Computed values

HSE06 run on diamond cubic Si (Fd-3m, #227), Si self-interstitial next to a substitutional Sb dopant, charge 0, spin 1/2, about Cs symmetry, nucleus: Si with 4 Si at 2.30 to 2.36 Å, 3.69 Å from the atom with the most spin, mean of 2 alike finished: net spin on the atom (in its Voronoi cell) = 0.020 electrons, net s spin on the atom (in its PAW sphere) = 0.004 electrons, net p spin on the atom (in its PAW sphere) = 0.006 electrons, net d spin on the atom (in its PAW sphere) = 0.001 electrons
r2SCAN run on Si replacing Al in the Mo(110) / a-Al2O3 / Mo(110) stack with 6.2 O atoms per nm² in excess, 2.9 Å from the electrode's outermost atomic layer at interface 1, bonded to 5 O, 8.9×10¹³ cm⁻² (remark: one site in one model; includes another atom's leaving its site) finished: number of Bader electrons that the electrode gains from the defect = 0.38, length of the Si atom's shortest bond, to O = 1.6 Å, Bader charge of the Si atom = 3.33 e